| formula | symmetry | functional | result | experiment |
|---|---|---|---|---|
| A-site-ordered perovskite GdCu<sub>3</sub>Fe<sub>4</sub>O<sub>12</sub> | - | r2SCAN+U | calculated least direct gap 0.98 eV | - |
| Al<sub>2</sub>O<sub>3</sub> | P2<sub>1</sub>/c, No. 14 | HSE | calculated least direct gap 6.21 eV; calculated band gap with spin-orbit coupling 6.21 eV | Al2O3 (phase not stated): band gap 8.8 eV (approximate); Al2O3 (α, R-3c): band gap 8.8 eV (direct) |
| LaTiSe<sub>3</sub> | Pnma, No. 62 | HSE | calculated least direct gap 1.11 eV | - |
| CdO | P63/mmc | HSE | calculated least direct gap 1.39 eV; calculated band gap with spin-orbit coupling 1.09 eV | CdO (Fm-3m): smallest direct gap 2.26 eV (polycrystal, optical, degenerate n-type, annealed at 900 C, Burstein-shifted, photocurrent spectroscopy); CdO (phase not stated): optical gap 2.1 eV (table mostly from optical gaps) |
| Tl<sub>2</sub>CuCdBr<sub>5</sub> | Cmc2<sub>1</sub>, No. 36 | r2SCAN+rVV10 | calculated least direct gap 1.64 eV; calculated band gap with spin-orbit coupling 1.59 eV | - |
| ordered Rb<sub>1.5</sub>Na<sub>0.5</sub>TlCl<sub>3</sub> | C2/m, No. 12 | HSE | calculated least direct gap 4.66 eV; calculated band gap with spin-orbit coupling 4.47 eV; calculated least direct gap with spin-orbit coupling 4.48 eV | - |
| KCuMnCl<sub>5</sub> | C2/c, No. 15 | HSE | calculated least direct gap 1.22 eV | - |
| barium hexafluorostannate (BaSnF6) | Fm-3m | HSE | calculated least direct gap 8.17 eV; calculated band gap with spin-orbit coupling 8.16 eV; calculated least direct gap with spin-orbit coupling 8.16 eV | - |
| Cs<sub>2</sub>AgU<sub>3</sub>S<sub>8</sub> | Cm, No. 8 | HSE | calculated least direct gap 0.24 eV | - |
| Cs<sub>2</sub>Si(OH)<sub>6</sub> | R-3, No. 148 | HSE | calculated least direct gap 6.14 eV; calculated band gap with spin-orbit coupling 6.06 eV | - |
| KZnGaCl<sub>4</sub> | P2<sub>1</sub>/m, No. 11 | HSE | calculated least direct gap 5.01 eV; calculated band gap with spin-orbit coupling 4.76 eV | - |
| Ba2ZnSbP | P21/m | HSE | calculated least direct gap 0.95 eV; calculated band gap with spin-orbit coupling 0.92 eV; calculated least direct gap with spin-orbit coupling 0.92 eV | - |